At the PBE0@PBE level, cubic K2SnBr6 shows a computed energy gap of 2.99 eV.

According to DFT-PBE, SrMnPt in Imma (remark: not the ground state) has a computed energy gap of 0.00 eV.

According to DFT-PBEsol, TaNbO5 in P2/m (+0.5% biaxial strain in the (100) plane) has a computed energy gap of 1.77 eV.

According to r2SCAN+SOC, a sheet of TiSTe (+3% uniaxial strain along a shortest lattice vector, other dimensions held) has a computed energy gap of 0.00 eV.